1. silicon (Si), Mn at an interstitial site (Mn_{i}), most stable configuration on the diffusion path: PBEsol (remark: the same calculation in r2SCAN missed its lab check) P_min (q = +1, EF at VBM), lowest principal value of the elastic dipole tensor Pij (P > 0 for expansion) 1.5 eV, elastic dipole P_mid (intermediate eigenvalue, positive for outward expansion of the crystal), charge +1, EF = VBM 1.5 eV, elastic dipole tensor, max. principal value (q = +1, EF at VBM, > 0 for expansion) 2.1 eV
2. indium(III) phosphide (InP), Si dopant on an In site complexed with an In vacancy defect (Si_{In}–v_{In}), most stable configuration on the diffusion path: r2SCAN (remark: this method missed its lab check) P_min (q = -2, EF at VBM), lowest principal value of the elastic dipole tensor Pij (P > 0 for expansion) -17.3 eV, elastic dipole P_mid (intermediate eigenvalue, positive for outward expansion of the crystal), charge -2, EF = VBM -16.6 eV, elastic dipole tensor, max. principal value (q = -2, EF at VBM, > 0 for expansion) -14.0 eV
3. B20 cobalt monosilicide, Ga dopant on a Si site (Ga_{Si}): r2SCAN (remark: not checked against measurements) lowest eigenvalue of the elastic dipole tensor (positive for lattice expansion) 3.9 eV, middle principal value of the elastic dipole tensor Pij (positive = expands the crystal) 3.9 eV, largest eigenvalue of the defect force-dipole tensor (positive when the defect expands the lattice) 6.3 eV
4. fluorite-type cobalt disilicide (No. 225), Ge dopant on a Si site complexed with a Si vacancy defect (Ge_{Si}–v_{Si}), most stable configuration on the diffusion path: PBEsol (remark: a rival form or path lies close; not checked against measurements) lowest eigenvalue of the elastic dipole tensor (positive for lattice expansion) -3.3 eV, middle principal value of the elastic dipole tensor Pij (positive = expands the crystal) -3.2 eV, largest eigenvalue of the defect force-dipole tensor (positive when the defect expands the lattice) -1.0 eV
5. monoclinic HfO2 (P21/c), Al on Hf's site next to N on O's site, in its lowest form at each charge: HSE06 (remark: the pair may not be bound; not checked against measurements) P_min (q = -2, EF at VBM), lowest principal value of the elastic dipole tensor Pij (P > 0 for expansion) -12.4 eV, elastic dipole P_mid (intermediate eigenvalue, positive for outward expansion of the crystal), charge -2, EF = VBM -2.7 eV, elastic dipole tensor, max. principal value (q = -2, EF at VBM, > 0 for expansion) 5.2 eV
6. zinc-blende GeSi (No. 216), B dopant on a Ge site complexed with a Sb dopant on a Si site (B_{Ge}–Sb_{Si}), ordered alloy, ground-state structure in each charge state: DD-r2SCAN (remark: not checked against measurements) lowest eigenvalue of the elastic dipole tensor in charge state 0 (positive for lattice expansion) -5.0 eV, intermediate principal elastic dipole component, charge 0 (sign convention: positive = expansive) -5.0 eV, largest principal value of the elastic dipole tensor in charge state 0 (positive for lattice expansion) -3.2 eV
7. α-aluminium oxide, C dopant on an O site (C_{O}), lowest-energy structure taken separately for each charge: DD-r2SCAN (remark: the supercell may bias an open shell's anisotropy; not checked against measurements) P_min (q = -1, EF at VBM), lowest principal value of the elastic dipole tensor Pij (P > 0 for expansion) 3.3 eV, elastic dipole P_mid (intermediate eigenvalue, positive for outward expansion of the crystal), charge -1, EF = VBM 15.7 eV, elastic dipole tensor, max. principal value (q = -1, EF at VBM, > 0 for expansion) 17.0 eV
8. C54 titanium disilicide (No. 70), Ge dopant on a Ti site (Ge_{Ti}): RPBE (remark: not checked against measurements) lowest eigenvalue of the elastic dipole tensor (positive for lattice expansion) 0.9 eV, middle principal value of the elastic dipole tensor Pij (positive = expands the crystal) 4.4 eV, largest eigenvalue of the defect force-dipole tensor (positive when the defect expands the lattice) 13.7 eV